Simulation summary

Compound & Symmetry & Functional & Result \\
\hline
V2Ru3Ir & #10 & r2SCAN meta-GGA & C46 30.5 GPa \\
1T-tin(IV) selenide & #164 & r2SCAN+rVV10 & C11 112 GPa; C12 30.2 GPa; C13 13.0 GPa; C33 28.6 GPa; C44 9.3 GPa; C14 -1.3 GPa \\